Crystal, Space group, Case, Method, Remark, Result
amorphous indium zinc oxide with an atomic In:Zn ratio of 1:5, -, "Zn atom (bonded to 4 O; 3.84 Å from the defect) at an O vacancy (charge 0; the missing O was bonded to 2 In and 2 Zn; nearest metals In at 1.7 Å, Zn at 1.9 Å, Zn at 2.1 Å, In at 2.9 Å and Zn at 3.2 Å)", LAK on r2SCAN geometries, such values missed their lab check; a learned potential made the glass; it may ionize in a larger cell, ⁶⁷Zn NQCC (C_Q) 15.3 MHz
4H-carborundum, #186, "interstitial F atom, 4H polytype, charge state +1", HSE06, -, d(F–C) to the closest C atom 1.46 Å; d(F–Si) to the closest Si atom 1.69 Å; d(F–C) for the 2nd closest C atom 2.30 Å; distance from F to each of its 2nd to 3rd closest Si neighbors 2.41 Å
one adsorbed antimony atom at a step with a triangular microfacet (B type) on the (111) surface of rhodium, -, -, transition-state theory on RPBE with PBEsol's prefactor, the same calculation in r2SCAN+rVV10 missed its lab check on barriers, step-down hop rate per path at 25 °C 63 s⁻¹; step-down hop rate per path at 100 °C 8000 s⁻¹; step-down hop rate per path at 250 °C 2e+06 s⁻¹; step-down hop rate per path at 400 °C 4.3e+07 s⁻¹
Hf in place of one Ti atom 2.8 Å below the Si/Ti-terminated C54-TiSi2(131) surface, -, axes a < b < c, rev-vdW-DF2, this method missed its lab check on pure metals, "Hf-for-Ti substitution energy vs. solid hafnium and titanium 0.29 eV; seg. energy (ref. like site at depth 4.6 Å, negative favors this site) -0.04 eV"
monoclinic hafnium dioxide, -, "vacancy-H pair (Vac_O–H_i), 3-fold Hf-coordinated O site, mean distance 2.08 Å, total magnetic moment 1 μB for q = +2 and 0 μB for q = +1, metastable configuration for q = +2", HISS + one-dimensional multiphonon theory with HSE06 coupling, "one charge is never the lowest (negative U); the pair isn't bound at some charges; the carrier changes its orbital on the way; the host also self-traps holes; such values missed their lab check badly, and real capture can be far faster", "hole capture cross-section σp at 300 K via direct multiphonon emission, defect charge q = +1 before capture 4.8e-18 cm²"
amorphous AlN, -, "reaction Al-N + H2S → Al-SH + H-N of one molecule with one Al-N bond, at one 1.81 Å bond picked for a low transition state and for a low product, with the attacked Al bonded to 4 N, and the leaving N to 4 Al at angles of 86°, 109° and 126° to the bond, with the molecule beside it, before it reacts", r2SCAN+rVV10, a learned potential made the glass; other bonds change too, d(Al–N) between the attacked and leaving atoms 1.83 Å; r(Al_attacked–S_molecule) 2.42 Å; distance of the transferred hydrogen atom from the molecule's sulfur atom 1.37 Å; N···H distance (leaving atom to transferred atom) 3.02 Å
"amorphous mixed oxide of indium, gallium and zinc in the atomic proportions 4:1:1", -, "O atom (bonded to 1 In, 1 Ga and 1 Zn; to 2 In and 1 Ga without the defect; 4.00 Å from the defect) at an O vacancy with one H 3.6 Å away (charge -1; as H on metal; the missing O was bonded to 2 In, 1 Ga and 1 Zn; the metals nearest to the vacant site are Zn at 1.8 Å, In at 1.8 Å, Zn at 2.5 Å, In at 2.7 Å and In at 3.5 Å)", HSE06 on r2SCAN geometries, "such values missed their lab check; a learned potential made the glass; it may ionize in a larger cell; metals trap two of the electrons, and in HSE06 such forms are almost never as stable as charge +1", electric quadrupole coupling constant C_Q of the O-17 nucleus 5.12 MHz
amorphous gallium zinc oxide with an atomic Ga:Zn ratio of 2:1, -, "O atom (bonded to 2 Ga and 1 Zn at 1.82 to 2.05 Å) (the higher in coupling of 2 such), defect-free, melt-quenched sample 4", HSE06 on r2SCAN geometries, "such values missed their lab check; a learned potential made the glass; the sign means little, as η is near 1", electric quadrupole coupling constant C_Q of the O-17 nucleus 5.22 MHz
"the aqueous conversion of [ReO3(C6H5O2)(H2O)] (distorted octahedral, singlet, ligand bound by 1 phenolic O and 1 phenolic OH, protonated at coordinated phenolic O) to [ReO2(C6H4O2)(OH)(H2O)] (octahedral, singlet, ligand bound by 2 phenolic O)", -, "balanced by liquid water; ligand, in any protonation state: catecholate", PBE0-D3(BJ)/SMD//B3LYP-D4 with no outer waters, not checked against measurements, standard Gibbs free energy change at 25 °C 2.2 kJ mol⁻¹
α-aluminium oxide, -, "interstitial F atom, in the q = -1 charge state", PBEsol (partly with r2SCAN force constants) + T-matrix, not checked against measurements; the defect's scattering is probably a little low; a charged defect's resonance can depend on the cell's size, "lowest frequency of resonant phonon scattering, identified from phase shifts, sharp or broad 5.1 THz"
ordered Hf0.5Zr0.5O2, #7, "Ga-N pair (Ga_Hf–N_O), polar orthorhombic phase, Hf and Zr in alternate (001) planes, charge +1, spin 1/2, on the O site with 2 Hf and 1 Zr at a mean 2.11 Å, about C1 symmetry, nucleus: Hf with 7 O at 2.08 to 2.30 Å, 3.07 Å from the atom with the most spin", r2SCAN on HSE06 geometries, -, spin density integrated over the atom's Voronoi cell 0.008 electrons
"PH3 adsorbed on bare tetragonal SrTiO3(001), TiO2-ended", -, "coverage 0.83 per nm², intact", r2SCAN+rVV10, the real surface's reconstruction is left out, slab deformation energy 0.08 eV; energy cost of distorting the adsorbate from its free geometry to its adsorbed geometry 0.05 eV; adsorbate-surface interaction energy relative to the deformed fragments -0.81 eV; nonlocal correlation contribution to the adsorption energy (dispersion) -0.16 eV; change in zero-point energy upon adsorption 0.08 eV; maximum adsorbate vibrational wavenumber (harmonic approximation) 2467 1/cm
AlP (F-43m) with Cd on 3.12% of the Al sites (7.6×10²⁰ cm⁻³), -, "periodic array of neutral dopants, at the undoped r2SCAN lattice", r2SCAN, the same calculation in HSE06 missed its lab check, spin-orbit correction to the optical mass of the rigid-band host at equal hole concentration 5 %
C2H4* on Hf/N-terminated HfN(100), -, -, rev-vdW-DF2, -, "d(C_ads–Hf_surf), shortest 2.29 Å; d(C–H) in the adsorbate 1.11 Å; C-C bond length of the adsorbed species 1.56 Å"
"amorphous mixed oxide of indium, gallium and zinc in the atomic proportions 1:3:2", -, "O atom (of a hydroxyl; neighbours Zn at 1.96 Å (which has 5 O), Zn at 2.03 Å (4 O), In at 2.56 Å (4 O); H at 0.974 Å; 0.97 Å from the defect) at interstitial H (charge -1; as a hydroxyl; nearest metals Zn at 2.4 Å, Zn at 2.4 Å, Zn at 2.4 Å, Ga at 2.6 Å and In at 2.7 Å)", r2SCAN, "such values missed their lab check; a learned potential made the glass; metals trap two of the electrons, and in HSE06 such forms are almost never as stable as charge +1; includes a lasting rearrangement of the glass", electric quadrupole coupling constant C_Q of the O-17 nucleus -6.31 MHz; asymmetry ηQ of the quadrupole coupling tensor 0.64
tBuOH adsorbed on bare monoclinic ZrO2(-111), -, "coverage 0.75 per nm², reacted: split into C4H9O (on Zr) and H (on O), 1 O-H bond opened", RPBE-D3//r2SCAN+rVV10, other products may be lower, "reactive chemisorption energy, gas-phase reference (negative = exothermic) -1.39 eV"
conversion of NH2OH and Ge(OH)3(GeH3) to Ge(OH)3(ONH2) and GeH4 in an aqueous medium, -, "in pure water, 1 M undissociated molecules, continuum solvation only", PBE0-D3(BJ)/SMD//B3LYP-D4, checked against only a few measurements, free energy of reaction ΔGr (T = 25 °C) 15.9 kJ mol⁻¹
"single Ag atom adsorbed at an A-type, square-microfaceted step of Zr(0001)", -, -, r2SCAN+rVV10, the slab's magnetism may be an artefact, energy at the lower step edge relative to the terrace -0.466 eV
cobalt metal (Co), #194, "(0001) cleavage with Cr replacing Co atoms at the fracture plane, 4.78 Cr atoms/nm² (1 per 4 primitive surface cells), charge-neutral supercell, cleaved between atomic layers 1.98 Å apart", r2SCAN on rescaled PBEsol geometries, the same calculation in PBEsol missed its lab check, "change in relaxed cleavage energy per chromium atom (energy of segregation from the crystal to the cleaved surface, negative means embrittlement) -0.12 eV; relative shift of the relaxed separation work from the pure-crystal value -2.0 %"
the gas-phase ligand exchange SiH2F2 + SiH4 → SiH3F + SiH3F, -, -, ωB97X-D3(BJ), -, length of the newly formed Si–H bond in the product 1.48 Å; Mayer bond order of the new Si-H bond in the product 0.95; length of the newly formed Si–F bond in the product 1.61 Å; Mayer bond order of the new Si-F bond in the product 1.06; Hirshfeld charge on Si in the product 0.43 e
non-crystalline As2Se3, -, "reaction Se-Se + H2O → Se-OH + H-Se of one molecule with one Se-Se bond, at one 2.37 Å bond picked as typical, with the attacked Se bonded to 1 Se and 1 As, and the leaving Se to 1 Se and 1 As at an angle of 101° to the bond, in the product", r2SCAN+rVV10, a learned potential made the glass, distance between the attacked and leaving Se atoms 3.20 Å; r(Se_attacked–O_molecule) 1.83 Å; distance of the transferred hydrogen atom from the molecule's oxygen atom 4.67 Å; Se···H distance (leaving atom to transferred atom) 1.49 Å
2×1-reconstructed silicon (001) surface passivated with hydrogen, -, "reaction GeH3(g) + H* → GeH4(g) (abstraction by a radical) at a surface Ge atom next to Si, simulation box cross-sectional area: 2.36 nm2", HSE06-D3(BJ)//r2SCAN+rVV10, "its k-points omit Γ, so the gap may be too wide", "E_LUMO − E_vac of the slab after reaction, with any gaseous byproduct removed -3.89 eV"
H-terminated Si(100)-(2×1) (one H per dimer atom), -, "band of the scissor of CH2 bonded to two C (one mode per cell) at the reacting site after the step Si-H* + Ru(EtCp)(dmpd) → Si-Ru(EtCp)* + Hdmpd (dmpd = 2,4-dimethylpentadienyl), computational cell 1.2 nm² in area", PBEsol, "not checked against measurements; the product may have lower forms; rough, from few k-points", IR intensity per cell summed over both in-plane directions 6.1 km/mol
S_ad on NiSi(010) (mixed Ni/Si termination), -, "lattice setting b < a < c, 1.7 × 10¹⁴ S atoms/cm², preferred site", rev-vdW-DF2, -, "S local vibrational mode (LVM) frequency, lowest of three, host frozen 165 1/cm; ν_mid(S) (middle of 3 modes, fixed host) 246 1/cm; S vib. freq. (fixed host, max. of 3 modes) 291 1/cm"
amorphous indium gallium oxide with an atomic In:Ga ratio of 1:2, -, "O atom (bonded to 3 In; 2.77 Å from the defect) at an O vacancy holding two H (charge 0; as two H on metals; the missing O was bonded to 2 Ga; nearest metals Ga at 1.7 Å, Ga at 1.9 Å, Ga at 2.6 Å, In at 3.4 Å and In at 3.5 Å)", LAK on r2SCAN geometries, such values missed their lab check; a learned potential made the glass; includes a lasting rearrangement of the glass, electric quadrupole coupling constant C_Q of the O-17 nucleus 5.07 MHz
bare (110)-oriented copper surface, -, "Si atom (in ClH2Si; bonded to 2 H and Cl, and to 5 Cu of the surface) of the adsorbed product of the step SiH2Cl2 → SiH2Cl* + Cl*, θ = 0.93 nm⁻²", r2SCAN on r2SCAN+rVV10 geometries, the product may have lower forms, "Q_Bader of Si (ground state) 1.64 e; net Bader charge of the core-ionized silicon atom, core-hole charge included 0.68 e; change in adsorbate Bader electron population from the ground state to the core-hole state (overestimates electron transfer) 1.11"
Ga replacing Hf near the interface of an amorphous HfO2 layer on amorphous InGaZn4O7, -, "1.2 Å deep in the a-HfO2 layer measured from interface 2, bonded to 6 O", HSE06, one site in one model; this method missed its lab check, "Fermi-contact term A_iso for O-17, atom of highest spin density, q = 0 -51.4 MHz"
gas-phase ion-pair formation e⁻ + VCp(OH) → V(OH)⁺ + Cp⁻ + e⁻, -, -, ωB97M-V//ωB97X-D3(BJ), "not checked against measurements; unsure, as CCSD(T) disagrees", thermodynamic threshold energy at 0 K 9.53 eV
*BHN(C(CH3)(NCH3))(CH3) → *BN(C(CH3)(NCH3))(CH3) + *H over Ru(10-11), -, -, harmonic transition-state theory on optB88-vdW//rev-vdW-DF2, the same calculation in rev-vdW-DF2 missed its lab check on barriers, base-10 logarithm of the forward reaction rate constant in s⁻¹ at 200 °C 12.4; base-10 logarithm of the forward reaction rate constant in s⁻¹ at 300 °C 12.5; base-10 logarithm of the forward reaction rate constant in s⁻¹ at 400 °C 12.6; base-10 logarithm of the per-site reverse rate constant in s⁻¹ at 300 °C and unit coverages 6.5
ordered Ga0.875Al0.125As, #216, "interstitial Ti atom, ordered phase of the alloy", r2SCAN with HSE06 band edges, a lower state may be missing; such peaks were too low in GaN, emission peak energy for radiative electron capture in charge state +2 0.89 eV
bare (111)-oriented palladium surface, -, "ordered monolayer of the thiol C6H6S (R-SH → RS* + ½ H2, R = phenyl), areal density 4.36 nm⁻², 2-molecule supercell", rev-vdW-DF2, not checked against measurements; r2SCAN+rVV10's magnetism here may be an artefact, "ΔE_rxn per molecule (vs uncoated surface + gas, negative if favourable) -1.75 eV; reaction energy per unit area relative to the uncoated surface and gas-phase molecules (negative = favorable) -7.6 eV/nm²; WF of the uncoated surface 5.56 eV"
"amorphous mixed oxide of indium, gallium and zinc in the atomic proportions 1:4:1", -, "Ga atom (bonded to 5 O; to 6 O without the defect; 3.79 Å from the defect) at an O vacancy holding one H (charge +1; as H on metal; the missing O was bonded to 1 In, 1 Ga and 1 Zn; nearest metals Ga at 1.9 Å, In at 2.2 Å, Zn at 2.2 Å, Ga at 3.4 Å and Ga at 3.6 Å)", LAK on r2SCAN geometries, such values missed their lab check; a learned potential made the glass, C_Q(⁷¹Ga) -20.9 MHz